Compound	System	Functional	Remark	¹⁷O QCC (C_Q) [MHz]	ηQ
amorphous InGaZnO4 of low density (5.53 g/cm³)	O atom (of a hydroxyl; neighbours Zn at 1.97 Å (which has 4 O), In at 2.19 Å (5 O), In at 2.43 Å (4 O); H at 0.981 Å; 0.98 Å from the defect) at interstitial H (charge -1; as a hydroxyl; nearest metals Zn at 2.4 Å, In at 2.5 Å, In at 2.5 Å, In at 2.6 Å and Ga at 2.9 Å)	DFT-r2SCAN	such values missed their lab check; a learned potential made the glass; it may ionize in a larger cell; metals trap two of the electrons, and in HSE06 such forms are almost never as stable as charge +1; the sign means little, as η is near 1	-4.82	0.89